Calculations on gaseous PS⁻ (triplet, anion of: phosphorus monosulfide) with PBE0-D3(BJ)//ωB97X-D3(BJ) (remark: the singlet is spin-contaminated, so the true gap is probably about twice this) yield a ΔE(triplet → singlet) excluding zero-point energy of 0.21 eV.
Calculations on the surface reaction CH3C(O)CH2O_ads → CH2C(O)CH2O_ads + H_ads on single-crystal Cu(111) with rev-vdW-DF2 yield a stretched C-H bond length in the TS geometry (bond breaking) of 1.79 angstrom, an imaginary frequency of the transition state (magnitude, rigid slab) of 703 cm⁻¹, a net Bader charge of the adsorbate at the transition state of -1.08 e and a zero-point energy correction to the forward activation energy of -0.19 eV.
With GGA-PBEsol, we obtain for Ru on Sc's site in L12 Al3Sc (space group Pm-3m) (remark: not checked against measurements) a lowest principal elastic dipole moment (positive sign: defect expands the lattice) of -4.8 eV, a second-largest principal component of the elastic dipole tensor (positive if the defect expands the lattice) of -4.8 eV and a P1 (elastic dipole principal values ordered P1 ≥ P2 ≥ P3, positive for dilatation of the crystal) of -1.3 eV.
With scalar-relativistic Hartree-Fock, we obtain for a pair of neutral Si and Re atoms in vacuum (lowest state found, referenced to the free atoms) (remark: not checked against measurements; lacks spin-orbit coupling, which matters here) an E_int at R = 0.9 Å of 192.3 eV, an E_int at R = 1 Å of 122.5 eV, an E_int at R = 1.1 Å of 79.14 eV, an E_int at R = 1.2 Å of 51.83 eV, an E_int at R = 1.3 Å of 34.03 eV and an E_int at R = 1.4 Å of 22.44 eV.
With ωB97M-V//PBE0-D3(BJ), we obtain for the gas-phase reaction MoOCl4 + H2 → Mo(O)HCl3 + HCl (remark: not checked against measurements) a reaction enthalpy ΔHr at T = 298 K of 32.7 kJ mol⁻¹, a ΔG_rxn at 298 K and 1 bar of 20 kJ mol⁻¹, a ΔG_rxn at 500 K and 1 bar of 12 kJ mol⁻¹ and a ΔG_rxn at 700 K and 1 bar of 5 kJ mol⁻¹.
With r²SCAN with HSE06 band edges, we obtain for Zn on Ti's site in anatase TiO2 (space group I41/amd) (in the growth that favours it most, with chemical potentials relative to the elements of -2.29 eV for Zn and -7.8 eV for Ti) (remark: not checked against measurements) a formation energy in the +1 charge state with the Fermi level at the valence band maximum of 2.57 eV, a formation energy in the -2 charge state with the Fermi level at the valence band maximum of 5.80 eV and a defect formation energy at mid-gap of 2.17 eV.
With ωB97M(2) with measured sublimation enthalpies, we obtain for MoF6(g) + 3 HCOOH(g) → Mo(s) + 3 CO2(g) + 6 HF(g) (remark: the same calculation in ωB97M-V missed its lab check) an enthalpy change of the reaction at 298 K of -0.66 eV.
With ωB97M-V/C-PCM//B3LYP-D4, we obtain for the aqueous-phase scission of the Si–Si bond in SiH3-SiH3 (a molecular model of silicon) by HCl (direct mechanism with no adduct intermediate, 3 additional explicit waters, preformed etchant complex at 1 mol/L) (remark: this method missed its lab check) a Gibbs free energy of association of the separated reactants into the reactant complex at 25 °C of 33.2 kJ mol⁻¹ and a Gibbs energy of the transition state relative to the separated reactants (Si-Cl forms, Si-Si breaks and H transfer, 25 °C) of 140.2 kJ/mol.
With B3LYP-D4/C-PCM, we obtain for the intermediate in the aqueous cleavage of the Ge-Te bond of GeH2(OH)-TeGeH3 (a cluster model of GeTe) by acid hydrolysis with H3O⁺ (3 further explicit waters, etchant at 1 mol/L, direct path with no adduct; at this point: with the bond whole) a Ge–Te distance to the leaving group of 2.669 angstrom.
With transition-state theory on r²SCAN+rVV10, we obtain for the reaction toluidine → C7H8N* + H* (by C-H scission; toluidine = p-toluidine) on bare Ru(0001) (1.01 nm² cell, gas at 10 Pa) (remark: this method missed its lab check on sticking probabilities) a kB T² d ln k/dT for the reaction from the adsorbed state at 250 °C of 0.72 eV, a log10 A (s⁻¹), reaction from the adsorbed state, 250 °C of 13.2, a log10 of the forward rate constant from the adsorbed state (s⁻¹) at 250 °C of 6.2, a log10(k_rev/s⁻¹) at 250 °C of 6.3 and a base-10 logarithm of the reactive sticking coefficient, 250 °C of 0.0.
Calculations on amorphous indium tungsten oxide with In:W = 5:1 with r²SCAN (remark: a learned potential made the glass; not checked against measurements) yield a mean effective mass of electrons of 0.343 m0, an optical dielectric constant of 4.26 and a density of 6.73 g/cm³.
With rev-vdW-DF2//r²SCAN+rVV10, we obtain for AlCl3 adsorbed on Si(111), with one F on each top Si atom (coverage 0.87 per nm², intact) (remark: not checked against measurements; an idealized termination; counts from the monomer, though the vapour can be largely dimers) an adsorption energy (negative if bound) of -0.46 eV.
With r²SCAN+rVV10//rev-vdW-DF2, we obtain for the reaction CH3CH(CH3)O* → CH3C(CH3)O* + H* on Si-terminated C49-TiSi2(021) (axes a < c < b) (remark: the same calculation in rev-vdW-DF2 missed its lab check) a forward barrier Ea,fwd, referenced to the adsorbed reactant of 1.72 eV.
With LDA on r²SCAN+rVV10 geometries, we obtain for (0001)-oriented wurtzite-type Al0.75Sc0.25N between B-terminated TiB2(0001) electrodes at zero bias (t = 8 cation layers, ordered zigzag chains of minority cations, TiB2 (AlB2 type) strained to film, monodomain, abrupt interfaces) (remark: the same calculation in HSE06 missed its lab check; the electrode is strained by up to 6.8%) an EC − EF at the interface that the polarisation points away from of 1.08 eV, an EC − EF at the interface that the polarisation points towards of 2.28 eV, a hole barrier Φh at the interface with negative bound polarization charge of 2.62 eV and a hole barrier height for polarization directed toward the interface of 1.43 eV.
With LAK on r²SCAN geometries, we obtain for an O atom (bonded to 2 Ga and 2 Zn; 2.99 Å from the defect) at interstitial H (charge -1; as a hydroxyl; nearest metals Ga at 2.5 Å, Ga at 2.6 Å, Ga at 2.9 Å, Ga at 3.0 Å and Zn at 3.2 Å) in non-crystalline In–Ga–Zn oxide with [In]:[Ga]:[Zn] = 1:2:1 (remark: such values missed their lab check; a learned potential made the glass; metals trap two of the electrons, and in HSE06 such forms are almost never as stable as charge +1) an electric quadrupole coupling constant C_Q of the O-17 nucleus of 3.01 MHz.
Calculations on tetrakis(dimethylamido)hafnium adsorbed on a full inhibitor layer of butanal (bound by butanal → C4H7O* + ½ H2; 5.6 per nm²), less one molecule per cell, on clean TiN(100) (10 Pa gas pressure, 1.78 nm² cell) with transition-state theory on optB88-vdW//r²SCAN+rVV10 (remark: not checked against measurements; with estimated vibrations) yield a log10 θ_mol,eq (fractional, non-reactive) at 250 °C of -6.1.